Calculated properties

- Ag₅Ba₆Ge in Immm: r2SCAN L* 67, CIELAB red-green coordinate a* 1, CIELAB b* -12, CIELAB chroma 12
- ZnNiTi₂ in P4mm: r2SCAN L* 81, CIELAB red-green coordinate a* -5, CIELAB b* 5, CIELAB chroma 7
- CuInSe2 in P3m1: r2SCAN+rVV10 L* 64, CIELAB red-green coordinate a* -3, CIELAB b* 3, CIELAB chroma 4
- Sr4Pt2Al3 in C2/m: r2SCAN L* 79, CIELAB red-green coordinate a* 3, CIELAB b* 10, CIELAB chroma 10
- Ru₃NiAs₆P₂ in P2/m: r2SCAN L* 73, CIELAB red-green coordinate a* -1, CIELAB b* 0.00, CIELAB chroma 1
- Co₅Cr₃ in Cmmm: r2SCAN L* 82, CIELAB red-green coordinate a* 1, CIELAB b* -2, CIELAB chroma 3
- In₃Ir₂Sr₄ in C2/m: r2SCAN L* 75, CIELAB red-green coordinate a* 4, CIELAB b* 5, CIELAB chroma 6
- TiPdSn in P63/mmc: r2SCAN L* 76, CIELAB red-green coordinate a* -2, CIELAB b* 6, CIELAB chroma 6